Simulation summary

According to DFT-PBE, Ge3Si3N8 (R3) has a lowest zone-center optical phonon frequency (negative if imaginary) of 172.0 cm⁻¹, an average electronic part of the relative permittivity of 5.186, a direction-averaged n(0) of 2.277 and a birefringence (ne − no) of 0.012.
According to DFT-PBEsol, ordered In0.5Ga0.25Al0.25N (P3m1, no. 156) (biaxially strained by +1.6% in the (0001) plane, cell otherwise fixed) has a calculated min. direct gap of 0.438 eV.
At the DFT-PBE level, Zn2MgS2Se (P3m1, no. 156) (remark: without LO-TO splitting) shows an ω_max(Γ) of 343 cm⁻¹.
At the DFT-r2SCAN level, ordered Sc0.8In0.2N (C2/m, no. 12) ((001) in-plane biaxial strain of -1%) shows a CBM effective mass of 0.40 m₀.
According to rev-vdW-DF2, SbB3N4 (Pmm2, no. 25) (pressure: 1.5 GPa) has a D(E) averaged from about 0.4 eV below to about 0.4 eV above EF of 0.097 states/eV per atom.
According to PET-OMat-S (machine-learned potential), Bi2Sn2Se5 (Cm, no. 8) has a GH of 15.98 GPa, a VRH Young's modulus of 40.83 GPa, a Hill-averaged Poisson ratio of 0.277, a longitudinal sound velocity vl (polycrystalline) of 2.858 km s⁻¹, a shear sound speed (polycrystalline) of 1.587 km s⁻¹ and a Debye temperature ΘD from the average sound velocity of 168.4 K.
According to DFT-PBE, ScTaO4 (scandium tantalate) (Cmmm, no. 65) has a directionally averaged hole effective mass (harmonic mean) of 2.280 m₀, a GH of 93.19 GPa, a VRH Young's modulus of 239.8 GPa, a Hill-averaged Poisson ratio of 0.287 and a longitudinal sound velocity vl (polycrystalline) of 6.882 km s⁻¹.
According to DFT-PBE, CoRu5Mo2 (Amm2, no. 38) ((010) in-plane biaxial strain of +2%) has a longest Ru–neighbour distance in the first coordination sphere of 2.819 Å and a (010) out-of-plane strain of -1.341 %.